{"compound": "RbAuCdS2", "space_group": "Pcca", "system": "(001) surface, 3.5 Å film", "method": "DFT (r2SCAN)", "electron affinity [eV]": 3.0}
{"compound": "LaH2I", "space_group": "P-3m1", "system": "sheet, 2 layers", "method": "MS-PBEl", "electron affinity [eV]": 3.6}
{"compound": "SnCdPbTe3", "space_group": "Imm2", "system": "(100) facet, 8.8 Å thick", "method": "HSEsol+SOC", "electron affinity [eV]": 4.3}
{"compound": "barite-type TlO4Cl", "system": "(001) facet, 3.7 Å thick", "method": "DFT (r2SCAN)", "electron affinity [eV]": 2.5}